Computed values

| Formula | Space group | Functional | Remark | Maximum zone-center phonon frequency (no LO-TO splitting) [cm⁻¹] |
|---|---|---|---|---|
| B$_{2}$GaAl$_{2}$N$_{5}$ | I$\bar{4}$m2 | PET-OMat-S+D3(BJ) (machine-learned potential) | without LO-TO splitting | 1027 |